Calculations on BiGaIr2S6 (bismuth gallium iridium sulfide) (P21/m) with r²SCAN yield a conduction-band density-of-states effective mass of 2.6 m0, a 300 K effective density of conduction-band states N_C of 1.1e+20 cm^-3, a gap to the next-higher conduction band of 0.19 eV, a m_h of 0.91 m0, a valence band DOS mass of 1.0 m0 and a N_v at room temperature of 2.5e+19 cm^-3. Calculations on Cu2GaAlO4 (copper gallium aluminum oxide) (P-3m1) with r²SCAN yield a conduction-band density-of-states effective mass of 0.59 m0, a 300 K effective density of conduction-band states N_C of 1.1e+19 cm^-3, a gap to the next-higher conduction band of 1.60 eV, a m_h of 3.2 m0, a valence band DOS mass of 23 m0 and a N_v at room temperature of 2.8e+21 cm^-3. With r²SCAN, we obtain for K2AmTe3O12 (R-3m) a conduction-band density-of-states effective mass of 5.9 m0, a 300 K effective density of conduction-band states N_C of 3.6e+20 cm^-3, an energy separation to the next conduction band of the same spin of 0.01 eV, a m_h of 11 m0, a valence band DOS mass of 7.4 m0 and a N_v at room temperature of 5e+20 cm^-3. With r²SCAN, we obtain for K5CmO5 (C2/m) a conduction-band density-of-states effective mass of 6.7 m0, a 300 K effective density of conduction-band states N_C of 4.3e+20 cm^-3, an energy separation to the next conduction band of the same spin of 0.14 eV, a m_h of 1.2 m0, a valence band DOS mass of 7.9 m0 and a N_v at room temperature of 5.6e+20 cm^-3. Calculations on Mn2Ti3Sn(PO4)6 (R3) with r²SCAN+U yield a conduction-band density-of-states effective mass of 11 m0, a 300 K effective density of conduction-band states N_C of 9.5e+20 cm^-3, an energy separation to the next conduction band of the same spin of 0.19 eV, a separation between E_c↑ and E_c↓ of 0.21 eV, a valence band DOS mass of 17 m0 and a N_v at room temperature of 1.8e+21 cm^-3. With r²SCAN+rVV10, we obtain for K2AcNpTe4 (potassium actinium neptunium telluride) (P2/m) a conduction-band density-of-states effective mass of 1.2 m0, a 300 K effective density of conduction-band states N_C of 3.2e+19 cm^-3, an energy separation to the next conduction band of the same spin of 0.04 eV, a m_h of 1.9 m0, a valence band DOS mass of 1.9 m0 and a N_v at room temperature of 6.6e+19 cm^-3. Calculations on C6H16N4O6 (P21/c) with r²SCAN+rVV10 yield a conduction-band density-of-states effective mass of 20 m0, a 300 K effective density of conduction-band states N_C of 2.2e+21 cm^-3, a gap to the next-higher conduction band of 0.00 eV, a valence band DOS mass of 31 m0, a N_v at room temperature of 4.4e+21 cm^-3 and a splitting of the top two valence bands of 0.00 eV. Calculations on Ba2PuHfO6 (barium plutonium hafnium oxide) (R-3) with r²SCAN yield a conduction-band density-of-states effective mass of 28 m0, a 300 K effective density of conduction-band states N_C of 3.8e+21 cm^-3, an energy separation to the next conduction band of the same spin of 0.00 eV, a valence band DOS mass of 37 m0, a N_v at room temperature of 5.7e+21 cm^-3 and an E(VB) − E(VB−1) in the spin channel of the valence-band maximum of 0.18 eV. With r²SCAN, we obtain for LiSrTa2O6F (Imma) a conduction-band density-of-states effective mass of 0.87 m0, a 300 K effective density of conduction-band states N_C of 2e+19 cm^-3, a gap to the next-higher conduction band of 0.04 eV, a m_h of 3.0 m0, a valence band DOS mass of 6.2 m0 and a N_v at room temperature of 3.9e+20 cm^-3. With r²SCAN, we obtain for Ca2AlRuO6 (calcium aluminum ruthenium oxide) (C2/m) a conduction-band density-of-states effective mass of 10 m0, a 300 K effective density of conduction-band states N_C of 8.4e+20 cm^-3, an energy separation to the next conduction band of the same spin of 0.00 eV, a m_h of 5.9 m0, a valence band DOS mass of 9.6 m0 and a N_v at room temperature of 7.4e+20 cm^-3. With r²SCAN, we obtain for Mg6CdZnO8 (magnesium cadmium zinc oxide) (P4/mmm) a conduction-band density-of-states effective mass of 0.30 m0, a 300 K effective density of conduction-band states N_C of 4.1e+18 cm^-3, a gap to the next-higher conduction band of 3.09 eV, a m_h of 0.66 m0, a valence band DOS mass of 1.7 m0 and a N_v at room temperature of 5.5e+19 cm^-3. With r²SCAN, we obtain for half-Heusler NbCoGe a conduction-band density-of-states effective mass of 3.7 m0, a 300 K effective density of conduction-band states N_C of 1.8e+20 cm^-3, a gap to the next-higher conduction band of 0.00 eV, a m_h of 1.0 m0, a valence band DOS mass of 6.3 m0 and a N_v at room temperature of 3.9e+20 cm^-3. With r²SCAN, we obtain for CdInIO6 (P-31c) a conduction-band density-of-states effective mass of 0.29 m0, a 300 K effective density of conduction-band states N_C of 3.8e+18 cm^-3, a gap to the next-higher conduction band of 1.74 eV, a m_h of 3.5 m0, a valence band DOS mass of 7.4 m0 and a N_v at room temperature of 5e+20 cm^-3. Calculations on CsSb4O6Br (P6/mmm) with r²SCAN+rVV10 yield a conduction-band density-of-states effective mass of 1.5 m0, a 300 K effective density of conduction-band states N_C of 4.5e+19 cm^-3, a gap to the next-higher conduction band of 1.43 eV, a m_h of 1.4 m0, a valence band DOS mass of 4.2 m0 and a N_v at room temperature of 2.2e+20 cm^-3. Calculations on NbBr2Cl2 (Immm) with r²SCAN+rVV10 yield a conduction-band density-of-states effective mass of 3.4 m0, a 300 K effective density of conduction-band states N_C of 1.6e+20 cm^-3, a gap to the next-higher conduction band of 0.28 eV, a m_h of 25 m0, a valence band DOS mass of 25 m0 and a N_v at room temperature of 3.2e+21 cm^-3. With r²SCAN+U, we obtain for BaMnSi3O9 (P-6c2) a conduction-band density-of-states effective mass of 18 m0, a 300 K effective density of conduction-band states N_C of 2e+21 cm^-3, an energy separation to the next conduction band of the same spin of 0.00 eV, a m_h of 3.6 m0, a valence band DOS mass of 7.9 m0 and a N_v at room temperature of 5.6e+20 cm^-3. Calculations on Sr2CuO2ICl (I4mm) with r²SCAN+rVV10 yield a conduction-band density-of-states effective mass of 2.3 m0, a 300 K effective density of conduction-band states N_C of 8.8e+19 cm^-3, an energy separation to the next conduction band of the same spin of 3.71 eV, a m_h of 0.60 m0, a valence band DOS mass of 2.3 m0 and a N_v at room temperature of 8.7e+19 cm^-3. Calculations on LiSrCuF6 (lithium strontium copper fluoride) (P312) with r²SCAN yield a conduction-band density-of-states effective mass of 7.7 m0, a 300 K effective density of conduction-band states N_C of 5.4e+20 cm^-3, an energy separation to the next conduction band of the same spin of 0.06 eV, a m_h of 10 m0, a valence band DOS mass of 10 m0 and a N_v at room temperature of 8.2e+20 cm^-3. With r²SCAN+rVV10, we obtain for C18H10BF2N3 (P-1) a conduction-band density-of-states effective mass of 2.9 m0, a 300 K effective density of conduction-band states N_C of 1.2e+20 cm^-3, a gap to the next-higher conduction band of 0.41 eV, a m_h of 3.3 m0, a valence band DOS mass of 5.6 m0 and a N_v at room temperature of 3.3e+20 cm^-3. With r²SCAN+rVV10, we obtain for K3Ac3PaS8 (potassium actinium protactinium sulfide) (R-3m) a conduction-band density-of-states effective mass of 0.88 m0, a 300 K effective density of conduction-band states N_C of 2.1e+19 cm^-3, an energy separation to the next conduction band of the same spin of 0.25 eV, a separation between E_c↑ and E_c↓ of 0.08 eV, a valence band DOS mass of 11 m0 and a N_v at room temperature of 8.5e+20 cm^-3. With r²SCAN+rVV10, we obtain for KCaBr2Cl (Cmcm) a conduction-band density-of-states effective mass of 0.87 m0, a 300 K effective density of conduction-band states N_C of 2e+19 cm^-3, a gap to the next-higher conduction band of 0.20 eV, a m_h of 2.1 m0, a valence band DOS mass of 1.9 m0 and a N_v at room temperature of 6.5e+19 cm^-3. With r²SCAN+rVV10, we obtain for Cs2NbAtBr5 (Fmm2) a conduction-band density-of-states effective mass of 2.3 m0, a 300 K effective density of conduction-band states N_C of 8.8e+19 cm^-3, an energy separation to the next conduction band of the same spin of 0.11 eV, a m_h of 12 m0, a valence band DOS mass of 10 m0 and a N_v at room temperature of 7.9e+20 cm^-3. Calculations on Rb3Ta(O2)4 (I-42m) with r²SCAN yield a conduction-band density-of-states effective mass of 2.5 m0, a 300 K effective density of conduction-band states N_C of 1e+20 cm^-3, a gap to the next-higher conduction band of 0.13 eV, a m_h of 6.9 m0, a valence band DOS mass of 10 m0 and a N_v at room temperature of 8.1e+20 cm^-3. Calculations on NaLiCe2Br8 (sodium lithium cerium bromide) (P2/m) with r²SCAN+U yield a conduction-band density-of-states effective mass of 18 m0, a 300 K effective density of conduction-band states N_C of 1.9e+21 cm^-3, an energy separation to the next conduction band of the same spin of 0.01 eV, a valence band DOS mass of 32 m0, a N_v at room temperature of 4.5e+21 cm^-3 and an E(VB) − E(VB−1) in the spin channel of the valence-band maximum of 1.05 eV.